Calculated properties

We ran DFT-LDA on rutile-type IrO$_2$ and found that its density of states within about 0.2 eV of the Fermi energy is 0.469 states/eV per atom. When RuTi2C2N (P-3m1) is calculated with DFT (PBE), the density of states within about 0.2 eV of the Fermi energy is 0.637 states/eV per atom.